[r2SCAN+rVV10] slab model of the monoclinic ZrO₂ (110) surface (P21/c, free-standing, 8 cation layers), NH₃ uptake: 1 per 39 Å² per face (remark: not checked against measurements): cation layer 1–2 spacing (surface layer = 1, avg. of both sides) = 1.278 Å, cation layer 2–3 spacing (surface layer = 1, avg. of both sides) = 2.271 Å, cation layer 3–4 spacing (surface layer = 1, avg. of both sides) = 1.440 Å, cation layer 4–5 spacing (surface layer = 1, avg. of both sides) = 2.186 Å
[harmonic transition-state theory on r2SCAN+rVV10//rev-vdW-DF2] the reaction SiH2F* → SiH2* + F* on Si-terminated PtSi(011) (axes b < a < c) (remark: the same calculation in rev-vdW-DF2 missed its lab check on barriers): log10 of the forward rate constant in s⁻¹ at 200 °C = 5.5, log10 of the forward rate constant in s⁻¹ at 300 °C = 6.6, log10 of the forward rate constant in s⁻¹ at 400 °C = 7.4, log₁₀(k_−1/s⁻¹), reverse step, per site with θ = 1 for each reacting adsorbate, T = 300 °C = 2.9